DFT results

When trigonal RbAgSiBr6 (No. 149) is calculated with SevenNet-0+D3(BJ) (machine-learned potential), the formation energy is -1.00 eV/atom.
When monoclinic Ni2GeSi (No. 4) is calculated with vdW-DF (remark: doubtful: it relaxed to a cell whose proportions differ from the given one's by over 8%), the formation energy is -0.09 eV/atom.
We ran PBEsol on rhombohedral Li3CuBr6 (No. 146) and found that its formation energy is -1.07 eV/atom.
When rhombohedral Hf4Cr3C2N5 (No. 160) is calculated with LDA (remark: doubtful: it includes the strain energy of another functional's geometry), the formation energy is -1.35 eV/atom.
We ran MACE-MPA-0+D3(BJ) (machine-learned potential) on rhombohedral CdZn4Se4Te (No. 160) and found that its formation energy is -0.56 eV/atom.
When rhombohedral BaGa2GeO6 (No. 148) is calculated with SevenNet-l3i5 (machine-learned potential), the formation energy is -2.03 eV/atom.
We ran PET-MAD-S 1.6 (machine-learned potential) on cubic Tl2SnF6 (No. 225) and found that its formation energy is -2.45 eV/atom.
We ran r2SCAN+SOC on hexagonal K2Ag (No. 191) and found that its formation energy is 0.23 eV/atom.
When BaCo2Ga2 (I4/mmm) is calculated with r2SCAN (remark: doubtful: it includes the strain energy of another functional's geometry), the formation energy is -0.06 eV/atom.
We ran PBEsol on IrPt8 (I4/mmm) and found that its formation energy is 0.04 eV/atom.
We ran LDA on tetragonal GeSb2Se4 (No. 119) (remark: doubtful: it includes the strain energy of another functional's geometry) and found that its formation energy is -0.11 eV/atom.
When VW2 (I4/mmm) is calculated with TPSS (remark: doubtful: it includes the strain energy of another functional's geometry), the formation energy is -0.09 eV/atom.
When HfAl8 (I4/mmm) is calculated with HSE06, the formation energy is -0.09 eV/atom.
We ran SevenNet-0 (machine-learned potential) on monoclinic Hf2PtGe (No. 11) and found that its formation energy is -0.93 eV/atom.
We ran PET-MAD-S 1.6 (machine-learned potential) on rhombohedral Li2CaAg2As2 (No. 166) and found that its formation energy is -0.70 eV/atom.
We ran SOGGA on ScTiCu4 (P4/mmm) and found that its formation energy is -0.17 eV/atom.
When trigonal CaZn5O6 (No. 156) is calculated with PBEsol, the formation energy is -1.66 eV/atom.
When RuPd3Ni2Si3 (Amm2) is calculated with rVV10 (remark: doubtful: it includes the strain energy of another functional's geometry), the formation energy is -0.45 eV/atom.
We ran LDA on cubic PdCu4Ag (No. 216) and found that its formation energy is 0.02 eV/atom.
We ran PBEsol on tetragonal In4PAs2Sb (No. 82) and found that its formation energy is -0.15 eV/atom.
When RhTeBr (R3m) is calculated with HSE06 (remark: doubtful: it includes the strain energy of another functional's geometry), the formation energy is -0.66 eV/atom.
We ran RPA@r2SCAN on tetragonal InAlTe2 (No. 140) and found that its formation energy is -0.53 eV/atom.
We ran HSE06 on monoclinic Al2Ga2N2PAs (No. 8) (remark: doubtful: it includes the strain energy of another functional's geometry) and found that its formation energy is -0.49 eV/atom.
We ran TM on KAlSeS (P1) (remark: doubtful: it includes the strain energy of another functional's geometry) and found that its formation energy is -1.23 eV/atom.
We ran revTPSS on cubic Tl3SbBr6 (No. 225) and found that its formation energy is -0.73 eV/atom.
When trigonal Sn3S2Se2Te2 (No. 156) is calculated with r2SCAN+D3(BJ), the formation energy is -0.33 eV/atom.
When trigonal Ca3Sc3Ge2TaO14 (No. 150) is calculated with PBEsol, the formation energy is -2.96 eV/atom.
We ran HSE06 on Hf7AlC2N2 (Pmm2) (remark: doubtful: it includes the strain energy of another functional's geometry) and found that its formation energy is -0.89 eV/atom.
We ran r2SCAN on Y2Nb2CSi2 (C2/m) and found that its formation energy is -0.69 eV/atom.
When tetragonal TaCoNi2 (No. 139) is calculated with SevenNet-l3i5 (machine-learned potential), the formation energy is -0.32 eV/atom.
We ran SevenNet-0 (machine-learned potential) on orthorhombic Cs3H2F (No. 65) and found that its formation energy is -0.98 eV/atom.
We ran r2SCAN on Nb7Co6 (R-3m) and found that its formation energy is -0.09 eV/atom.